MACE-MPA-0 (machine-learned potential) predicts that VW4Si3 (I4/mcm) has a G_H of 106.9 GPa, an E_Hill of 285.9 GPa, a C11 of 464.1 GPa, a C12 of 234.3 GPa, a C13 of 204.9 GPa and a C33 of 430.1 GPa.
DFT (PBEsol) predicts that HfZr5C4 (C2/m) has a G_H of 104.4 GPa, an E_Hill of 259.5 GPa, a Voigt-Reuss-Hill Poisson ratio ν_VRH of 0.243, a polycrystalline longitudinal sound velocity of 6.402 km s⁻¹, a polycrystalline shear wave velocity of 3.731 km s⁻¹ and a Debye temperature derived from elastic moduli of 498.3 K.
DFT (PBEsol) predicts that Pb2CdSnTe4 (R3m) has a G_H of 19.39 GPa, an E_Hill of 51.29 GPa, a C11 of 74.39 GPa, a C12 of 33.46 GPa, a C13 of 38.20 GPa and a C33 of 65.06 GPa.
PET-MAD-S 1.6 (machine-learned potential) gives orthorhombic ordered Ba0.5Sr0.5AuAs0.5P0.5 (No. 20) a G_H of 30.65 GPa, an E_Hill of 78.84 GPa, a highest phonon frequency at q = 0 for the cell used in the calculation of 285.2 cm⁻¹, a formation energy referenced to the I-4m2 phases of BaSrAu2P2 and BaSrAu2As2 of 5.963 meV per atom, a Voigt-Reuss-Hill Poisson ratio ν_VRH of 0.286 and a polycrystalline longitudinal sound velocity of 3.605 km s⁻¹.
MACE-MPA-0 (machine-learned potential) gives tetragonal Ti2TaRh3 (No. 123) a G_H of 59.38 GPa, an E_Hill of 162.6 GPa, a C11 of 308.1 GPa, a C12 of 129.6 GPa, a C13 of 173.2 GPa and a C33 of 296.9 GPa.
MACE-MPA-0+D3(BJ) (machine-learned potential) gives HgAsP (R3m) a G_H of 10.90 GPa, an E_Hill of 28.32 GPa, a C11 of 73.96 GPa, a C12 of 31.99 GPa, a C13 of 7.46 GPa and a C33 of 21.05 GPa.
PET-OMat-S (machine-learned potential) gives Ni5Pt4 (I4/mmm) a G_H of 80.97 GPa, an E_Hill of 215.6 GPa, a C11 of 336.9 GPa, a C12 of 121.9 GPa, a C13 of 175.3 GPa and a C33 of 296.1 GPa.
DFT (PBEsol) gives Sr2PtNiO6 (R-3) a G_H of 51.23 GPa, an E_Hill of 139.3 GPa, a C11 of 253.4 GPa, a C12 of 159.0 GPa, a C13 of 109.1 GPa and a C33 of 239.6 GPa.
PET-OMat-S (machine-learned potential) predicts that Zr2CrTi2Mn (Cmcm) has a G_H of 18.61 GPa, an E_Hill of 53.07 GPa, a highest phonon frequency at q = 0 for the cell used in the calculation of 294.7 cm⁻¹, a Voigt-Reuss-Hill Poisson ratio ν_VRH of 0.426, a polycrystalline longitudinal sound velocity of 4.758 km s⁻¹ and a polycrystalline shear wave velocity of 1.708 km s⁻¹.
r2SCAN meta-GGA gives cubic ordered GaP0.25Sb0.75 (No. 215) a G_H of 38.19 GPa, an E_Hill of 94.44 GPa, a C11 of 96.64 GPa, a C12 of 41.31 GPa, a C44 of 47.39 GPa and a Voigt-Reuss-Hill Poisson ratio ν_VRH of 0.237.
PET-OMat-S (machine-learned potential) gives monoclinic Pt2Pd2Ni5 (No. 12) a G_H of 72.32 GPa, an E_Hill of 193.2 GPa, a Voigt-Reuss-Hill Poisson ratio ν_VRH of 0.336, a polycrystalline longitudinal sound velocity of 4.794 km s⁻¹, a polycrystalline shear wave velocity of 2.383 km s⁻¹ and a Debye temperature derived from elastic moduli of 338.7 K.
r2SCAN meta-GGA gives CdHg6SeS6 (Imm2) a G_H of 14.65 GPa, an E_Hill of 40.49 GPa, a Voigt-Reuss-Hill Poisson ratio ν_VRH of 0.382, a polycrystalline longitudinal sound velocity of 3.280 km s⁻¹, a polycrystalline shear wave velocity of 1.434 km s⁻¹ and a Debye temperature derived from elastic moduli of 161.8 K.